Computed values

formula  space group  functional  result
HfNiGa2  Cmcm  DFT-r2SCAN  Ga 4p orbital occupancy per atom 2.4; E_F-referenced center of mass of the occupied Ga 4p partial DOS -4.06 eV
LaHP2O7·3H2O  Aea2, no. 41  r²SCAN+rVV10  La 5d orbital occupancy per atom 1.1; La 5d-band center vs. VBM (occupied states) -3.20 eV; La 4f orbital occupancy per atom 0.2; La 4f-band center vs. VBM (occupied states) -2.12 eV; H 1s orbital occupancy per atom 0.4; H 1s-band center vs. VBM (occupied states) -6.49 eV